Formula; Case; Method; Remark; Result
gaseous TaO2I; name: iododioxotantalum; ωB97M-V without VV10//ωB97X-D3(BJ); -; permanent dipole moment (PDM) 4.87 D
gaseous AgS; name: silver monosulfide; ωB97M-V without VV10//ωB97X-D3(BJ); -; permanent dipole moment (PDM) 5.04 D
an isolated pair of neutral N and Al atoms; lowest electronic state found, positive if the Al end is positive; scalar-relativistic r2SCAN; -; "permanent dipole moment (PDM) at R = 0.7 Å -1.11 D; permanent dipole moment (PDM) at R = 0.8 Å -0.73 D; permanent dipole moment (PDM) at R = 0.9 Å -0.04 D; permanent dipole moment (PDM) at R = 1 Å 1.12 D; permanent dipole moment (PDM) at R = 1.1 Å 2.49 D; permanent dipole moment (PDM) at R = 1.2 Å 3.16 D"
gaseous GeHCl; name: chlorogermylene; ωB97M-V without VV10//ωB97X-D3(BJ); -; permanent dipole moment (PDM) 1.96 D
gaseous HfCl3(StBu); -; PBE0-D3(BJ); -; "dipole moment of the molecule, μ 2.97 D; E(HOMO) -7.55 eV; theoretical energy difference between the LUMO and the HOMO 5.34 eV; zero-point vibrational energy 333.8 kJ/mol; standard absolute molar entropy, 298 K 503 J/(mol K); strongest infrared absorption peak, harmonic wavenumber 1177 cm⁻¹"
gaseous SnH2(AsH3); name: (arsine)dihydridotin; ωB97M-V without VV10//ωB97X-D3(BJ); -; permanent dipole moment (PDM) 3.12 D
an isolated pair of neutral Ne and Ge atoms; lowest electronic state found, positive if the Ge end is positive; scalar-relativistic r2SCAN; -; "permanent dipole moment (PDM) at R = 1.6 Å -2.69 D; permanent dipole moment (PDM) at R = 1.8 Å -2.02 D; permanent dipole moment (PDM) at R = 2 Å -1.45 D; permanent dipole moment (PDM) at R = 2.2 Å -0.99 D; permanent dipole moment (PDM) at R = 2.4 Å -0.66 D; permanent dipole moment (PDM) at R = 2.6 Å -0.43 D"
gaseous VO(SiH2Cl)Cl2; -; ωB97X-D3(BJ); a species has a lower, rearranged form; electric dipole magnitude 0.56 D
gaseous [WCl5]2; -; PBE0-D3(BJ); a ground state's spin is unsure; "dipole moment of the molecule, μ 0.00 D; E(HOMO) -7.28 eV; theoretical energy difference between the LUMO and the HOMO 2.42 eV; zero-point vibrational energy 38.3 kJ/mol; standard absolute molar entropy, 298 K 614 J/(mol K); strongest infrared absorption peak, harmonic wavenumber 405 cm⁻¹"
isolated neutral Xe–Hg diatomic system; lowest state found, a positive value means Hg is the positive end of the dipole; scalar-relativistic r2SCAN; -; "permanent dipole moment (PDM) at R = 1.5 Å -3.96 D; permanent dipole moment (PDM) at R = 1.6 Å -3.97 D; permanent dipole moment (PDM) at R = 1.8 Å -3.91 D; permanent dipole moment (PDM) at R = 2 Å -3.65 D; permanent dipole moment (PDM) at R = 2.2 Å -3.20 D; permanent dipole moment (PDM) at R = 2.4 Å -2.66 D"
gaseous NI3; -; PBE0-D3(BJ); -; "dipole moment of the molecule, μ 0.60 D; E(HOMO) -7.06 eV; theoretical energy difference between the LUMO and the HOMO 3.08 eV; zero-point vibrational energy 11.2 kJ/mol; standard absolute molar entropy, 298 K 354 J/(mol K); strongest infrared absorption peak, harmonic wavenumber 574 cm⁻¹"
gaseous AlBr2; -; PBE0-D3(BJ); -; "dipole moment of the molecule, μ 1.31 D; E(HOMO) -6.55 eV; theoretical energy difference between the LUMO and the HOMO 3.16 eV; zero-point vibrational energy 5.4 kJ/mol; standard absolute molar entropy, 298 K 312 J/(mol K); strongest infrared absorption peak, harmonic wavenumber 462 cm⁻¹"
gaseous Ru(CO)4(N2); -; PBE0-D3(BJ); -; "dipole moment of the molecule, μ 1.09 D; E(HOMO) -6.94 eV; theoretical energy difference between the LUMO and the HOMO 5.18 eV; zero-point vibrational energy 107.9 kJ/mol; standard absolute molar entropy, 298 K 451 J/(mol K); strongest infrared absorption peak, harmonic wavenumber 2093 cm⁻¹"
gaseous TiCl3(NMe2); -; PBE0-D3(BJ); -; "dipole moment of the molecule, μ 4.05 D; E(HOMO) -7.63 eV; theoretical energy difference between the LUMO and the HOMO 4.79 eV; zero-point vibrational energy 226.4 kJ/mol; standard absolute molar entropy, 298 K 433 J/(mol K); strongest infrared absorption peak, harmonic wavenumber 482 cm⁻¹"
gaseous BH(NMe2); name: (dimethylamido)hydridoboron; ωB97M-V without VV10//ωB97X-D3(BJ); -; permanent dipole moment (PDM) 2.40 D
gaseous ZnH2; name: zinc dihydride; ωB97M-V without VV10//ωB97X-D3(BJ); -; permanent dipole moment (PDM) 0.00 D